First-principles data

hexagonal Ti2MgZnGa2 (#187), superlattice with 1/1 periodicity; DFT-LDA; formation enthalpy -0.27 eV/atom
tetragonal BaCu2O2 (#141); HSE06 hybrid DFT; formation enthalpy -1.46 eV/atom
trigonal MgZnPd6Cu4 (#164), superlattice with 1/1 periodicity; SevenNet-l3i5 (machine-learned potential); formation enthalpy -0.35 eV/atom
tetragonal Y2Co3RuSi4 (#115); r2SCAN meta-GGA (remark: doubtful); formation enthalpy -0.82 eV/atom
AgAuAl2 (P-1), 2 + 2 superlattice; HSE06 hybrid DFT; formation enthalpy -0.23 eV/atom
hexagonal TaMoC2 (#187), superlattice with 2/2 periodicity; MACE-MPA-0 (machine-learned potential); formation enthalpy -0.15 eV/atom
IrRh2Al3 (P4/mmm); r2SCAN meta-GGA; formation enthalpy -1.13 eV/atom
HfSSe, 2D form; DFT-LDA; formation enthalpy -1.47 eV/atom
Ru2NiAl (Fm-3m); DFT-LDA (remark: doubtful: it includes the strain energy of another functional's geometry); formation enthalpy -0.15 eV/atom
WAs (Pnma); DFT (PBEsol); formation enthalpy -0.01 eV/atom
tetragonal Li2TaNbFe2Sn2 (#115), superlattice with 1/1 periodicity; MACE-MPA-0 (machine-learned potential); formation enthalpy -0.18 eV/atom
monoclinic AgAl2S3Br (#8); PET-OMAD-S (machine-learned potential); formation enthalpy -0.90 eV/atom
monoclinic CaSb2O4 (#12); AM05 (remark: doubtful: it includes the strain energy of another functional's geometry); formation enthalpy -1.82 eV/atom
tetragonal Au2ZnGeTe4 (#82); r2SCAN meta-GGA; formation enthalpy -0.16 eV/atom
tetragonal LaAgIn3 (#107); HSE06 hybrid DFT; formation enthalpy -0.46 eV/atom
orthorhombic AuCu2 (#63); BLYP (remark: doubtful: it includes the strain energy of another functional's geometry); formation enthalpy 0.02 eV/atom